According to SevenNet-0 (machine-learned potential), Ge2SbBiO5 (P3m1) (remark: doubtful: it includes the strain energy of another functional's geometry) has a formation energy of -0.90 eV/atom.